Computed values

When an In atom (neighbours O at 2.02, 2.03, 2.08 and 2.12 Å; nearest metal Zn at 3.18 Å; 5.23 Å from the defect) at an O vacancy (charge +1; the missing O was bonded to 2 In and 1 Ga; nearest metals Ga at 1.8 Å, In at 2.0 Å, In at 2.5 Å, Ga at 3.5 Å and In at 3.5 Å) in amorphous InGaZnO4 generated with a cooling rate of 270 K/ps is calculated with r2SCAN (remark: a learned potential made the glass; this form is never the stable one in HSE06), the s-orbital spin population in the atom's PAW sphere is 0.003 electrons, the p contribution to the atom's net spin in its projector augmented-wave (PAW) sphere is 0.002 electrons and the spin-up minus spin-down d occupation in the atom's PAW sphere is 0.001 electrons. We ran LAK on r²SCAN geometries on an In atom (neighbours O at 2.06, 2.08, 2.15, 2.31 and 2.35 Å; nearest metal Zn at 2.94 Å; 5.23 Å from the defect) at an O vacancy (charge +1; the missing O was bonded to 2 In and 3 Zn; nearest metals Zn at 1.9 Å, In at 2.2 Å, Zn at 2.4 Å, Zn at 2.6 Å and In at 2.6 Å) in amorphous ternary oxide containing indium and zinc in a mole ratio of 1 to 1 (remark: a learned potential made the glass; it may ionize in a larger cell; this form is never the stable one in HSE06) and found that its s-orbital spin population in the atom's PAW sphere is 0.002 electrons, its p contribution to the atom's net spin in its projector augmented-wave (PAW) sphere is 0.001 electrons and its spin-up minus spin-down d occupation in the atom's PAW sphere is 0.000 electrons. We ran r2SCAN on an In atom (neighbours O at 2.05, 2.14, 2.15, 2.17 and 2.19 Å; nearest metal In at 3.25 Å; 5.21 Å from the defect) at an O vacancy holding one H (charge 0; as H on metal; the missing O was bonded to 3 In and 1 Ga; nearest metals In at 2.1 Å, In at 2.4 Å, Ga at 2.6 Å, In at 3.0 Å and In at 3.0 Å) in amorphous In-Ga-Zn oxide (In:Ga:Zn = 4:1:1) (remark: a learned potential made the glass; this form is never the stable one in HSE06) and found that its s-orbital spin population in the atom's PAW sphere is 0.002 electrons, its p contribution to the atom's net spin in its projector augmented-wave (PAW) sphere is 0.002 electrons and its spin-up minus spin-down d occupation in the atom's PAW sphere is 0.001 electrons. When an O atom (neighbours Ga at 1.94 Å (which has 5 O), Ga at 1.97 Å (3 O), Zn at 1.99 Å (4 O), Zn at 2.15 Å (5 O); 2.97 Å from the defect) at an O vacancy (charge +1; the missing O was bonded to 1 In and 2 Ga; nearest metals Ga at 1.7 Å, In at 2.0 Å, Ga at 2.4 Å, Zn at 2.7 Å and Ga at 3.6 Å) in amorphous 1:2:1 indium-gallium-zinc oxide is calculated with r2SCAN (remark: a learned potential made the glass; this form is never the stable one in HSE06), the s-orbital spin population in the atom's PAW sphere is 0.004 electrons and the p contribution to the atom's net spin in its projector augmented-wave (PAW) sphere is 0.049 electrons. When an In atom (neighbours O at 2.08, 2.20, 2.25, 2.32, 2.33 and 2.34 Å; nearest metal Ga at 3.04 Å; 4.57 Å from the defect) at an O vacancy (charge +1; the missing O was bonded to 2 In and 2 Ga; nearest metals Ga at 1.9 Å, In at 2.3 Å, Ga at 2.5 Å, In at 2.8 Å and In at 3.6 Å) in amorphous 2:3:1 indium-gallium-zinc oxide is calculated with r2SCAN (remark: a learned potential made the glass; it may ionize in a larger cell; this form is never the stable one in HSE06), the s-orbital spin population in the atom's PAW sphere is 0.002 electrons, the p contribution to the atom's net spin in its projector augmented-wave (PAW) sphere is 0.001 electrons and the spin-up minus spin-down d occupation in the atom's PAW sphere is 0.000 electrons. We ran r2SCAN on an In atom (neighbours O at 2.11, 2.13, 2.15, 2.21, 2.22 and 2.37 Å; nearest metal Ga at 3.05 Å; 4.21 Å from the defect) at interstitial H (charge 0; as H on metal; nearest metals Zn at 1.7 Å, Ga at 2.5 Å, In at 2.8 Å, Ga at 2.9 Å and In at 2.9 Å) in amorphous 3:2:1 indium-gallium-zinc oxide (remark: a learned potential made the glass; this form is never the stable one in HSE06) and found that its s-orbital spin population in the atom's PAW sphere is -0.002 electrons, its p contribution to the atom's net spin in its projector augmented-wave (PAW) sphere is -0.001 electrons and its spin-up minus spin-down d occupation in the atom's PAW sphere is 0.001 electrons. When an O atom (neighbours Ga at 1.83 Å (which has 5 O), In at 2.08 Å (4 O), In at 2.18 Å (6 O); 3.08 Å from the defect) at an O vacancy (charge +1; the missing O was bonded to 4 In; nearest metals In at 1.9 Å, In at 2.2 Å, In at 2.3 Å, In at 2.4 Å and Ga at 3.4 Å) in amorphous 3:1:2 indium-gallium-zinc oxide is calculated with r2SCAN (remark: a learned potential made the glass; it may ionize in a larger cell), the s-orbital spin population in the atom's PAW sphere is 0.004 electrons and the p contribution to the atom's net spin in its projector augmented-wave (PAW) sphere is 0.064 electrons. When an O atom (neighbours Zn at 1.94 Å (which has 3 O), Zn at 2.06 Å (4 O), In at 2.11 Å (5 O), In at 2.22 Å (5 O); 2.9 Å from the defect) at an O vacancy (charge +1; the missing O was bonded to 1 In and 3 Zn; nearest metals Zn at 1.9 Å, Zn at 2.0 Å, Zn at 2.4 Å, In at 2.6 Å and Zn at 3.1 Å) in amorphous ternary oxide containing indium and zinc in a mole ratio of 1 to 3 is calculated with HSE06 on r²SCAN geometries (remark: a learned potential made the glass; it may ionize in a larger cell; this form is never the stable one in HSE06), the s-orbital spin population in the atom's PAW sphere is 0.006 electrons and the p contribution to the atom's net spin in its projector augmented-wave (PAW) sphere is 0.027 electrons. We ran r2SCAN on an In atom (neighbours O at 2.13, 2.13, 2.14, 2.17 and 2.22 Å; nearest metal In at 3.19 Å; 2.17 Å from the defect) at an O vacancy (charge +1; the missing O was bonded to 3 In; nearest metals In at 1.9 Å, In at 2.1 Å, In at 2.2 Å, Zn at 3.5 Å and Zn at 3.6 Å) in amorphous ternary oxide containing indium and zinc in a mole ratio of 2 to 1 (remark: a learned potential made the glass; the structure isn't a minimum in HSE06; it may ionize in a larger cell; this form is never the stable one in HSE06) and found that its s-orbital spin population in the atom's PAW sphere is 0.010 electrons, its p contribution to the atom's net spin in its projector augmented-wave (PAW) sphere is 0.007 electrons and its spin-up minus spin-down d occupation in the atom's PAW sphere is 0.004 electrons. When an In atom (neighbours O at 2.00, 2.07, 2.12, 2.16 and 2.39 Å; nearest metal In at 3.19 Å; 2.89 Å from the defect) at interstitial H (charge 0; as H on metal; nearest metals Ga at 1.9 Å, Zn at 2.6 Å, Ga at 2.7 Å, Ga at 2.8 Å and In at 2.9 Å) in amorphous 2:1:1 indium-gallium-zinc oxide is calculated with r2SCAN (remark: a learned potential made the glass; this form is never the stable one in HSE06), the s-orbital spin population in the atom's PAW sphere is -0.001 electrons, the p contribution to the atom's net spin in its projector augmented-wave (PAW) sphere is -0.002 electrons and the spin-up minus spin-down d occupation in the atom's PAW sphere is 0.000 electrons. We ran LAK on r²SCAN geometries on an In atom (neighbours O at 2.08, 2.09, 2.24 and 2.37 Å; nearest metal Ga at 3.11 Å; 1.89 Å from the defect) with the most spin in its sphere at an O vacancy (charge +1; the missing O was bonded to 3 In and 1 Ga; nearest metals In at 1.9 Å, Ga at 2.0 Å, In at 2.7 Å, In at 2.7 Å and In at 3.6 Å) in amorphous 3:1:1 indium-gallium-zinc oxide (remark: a learned potential made the glass; this form is never the stable one in HSE06) and found that its s-orbital spin population in the atom's PAW sphere is 0.080 electrons, its p contribution to the atom's net spin in its projector augmented-wave (PAW) sphere is 0.074 electrons and its spin-up minus spin-down d occupation in the atom's PAW sphere is 0.005 electrons. When an H atom (neighbours Zn at 1.70 Å (which has 4 O), In at 2.30 Å (4 O); nearest O at 2.31 and 2.46 Å) at interstitial H (charge 0; as H on metal; nearest metals Zn at 1.7 Å, In at 2.3 Å, Zn at 2.5 Å, Ga at 2.6 Å and Ga at 3.2 Å) in amorphous In-Ga-Zn oxide (In:Ga:Zn = 1:3:6) is calculated with r2SCAN (remark: a learned potential made the glass; the structure isn't a minimum in HSE06; this form is never the stable one in HSE06), the s-orbital spin population in the atom's PAW sphere is 0.209 electrons. We ran LAK on r²SCAN geometries on an O atom (neighbours Ga at 1.90 Å (which has 5 O), Ga at 2.00 Å (5 O), Ga at 2.09 Å (5 O), Ga at 2.16 Å (4 O); 2.52 Å from the defect) at an O vacancy holding one H (charge 0; as H on metal; the missing O was bonded to 3 Ga; nearest metals Ga at 1.9 Å, Ga at 2.0 Å, Ga at 2.4 Å, Ga at 3.4 Å and Ga at 3.6 Å) in Ga2O3 in the amorphous phase (remark: a learned potential made the glass; it may ionize in a larger cell; this form is never the stable one in HSE06) and found that its s-orbital spin population in the atom's PAW sphere is 0.008 electrons and its p contribution to the atom's net spin in its projector augmented-wave (PAW) sphere is 0.043 electrons. We ran HSE06 on r²SCAN geometries on an In atom (neighbours O at 2.09, 2.10, 2.10, 2.18 and 2.24 Å; nearest metal Ga at 3.06 Å; 2.33 Å from the defect) at an O vacancy (charge +1; the missing O was bonded to 3 In; nearest metals In at 1.9 Å, In at 2.1 Å, In at 2.3 Å, In at 3.4 Å and In at 3.4 Å) in amorphous ternary oxide containing indium and gallium in a mole ratio of 2 to 1 (remark: a learned potential made the glass; this form is never the stable one in HSE06) and found that its s-orbital spin population in the atom's PAW sphere is 0.003 electrons, its p contribution to the atom's net spin in its projector augmented-wave (PAW) sphere is 0.000 electrons and its spin-up minus spin-down d occupation in the atom's PAW sphere is 0.001 electrons. We ran r2SCAN on an O atom (neighbours Ga at 1.92 Å (which has 4 O), Zn at 2.16 Å (5 O), In at 2.24 Å (6 O), In at 2.28 Å (6 O); 2.48 Å from the defect) at interstitial H (charge 0; as H on metal; nearest metals Zn at 1.7 Å, In at 2.7 Å, In at 2.9 Å, Zn at 2.9 Å and In at 3.5 Å) in amorphous 5:1:3 indium-gallium-zinc oxide (remark: a learned potential made the glass; the structure isn't a minimum in HSE06; this form is never the stable one in HSE06) and found that its s-orbital spin population in the atom's PAW sphere is 0.005 electrons and its p contribution to the atom's net spin in its projector augmented-wave (PAW) sphere is 0.075 electrons. We ran HSE06 on r²SCAN geometries on an O atom (neighbours Ga at 1.89 Å (which has 3 O), Ga at 1.91 Å (4 O), In at 2.18 Å (6 O), Zn at 2.45 Å (5 O); 3.21 Å from the defect) at an O vacancy holding one H (charge 0; as H on metal; the missing O was bonded to 3 Ga; nearest metals Ga at 1.9 Å, Ga at 1.9 Å, Ga at 2.0 Å, Ga at 3.3 Å and Ga at 3.3 Å) in amorphous 1:3:2 indium-gallium-zinc oxide (remark: a learned potential made the glass; it may ionize in a larger cell; this form is never the stable one in HSE06) and found that its s-orbital spin population in the atom's PAW sphere is 0.010 electrons and its p contribution to the atom's net spin in its projector augmented-wave (PAW) sphere is 0.051 electrons.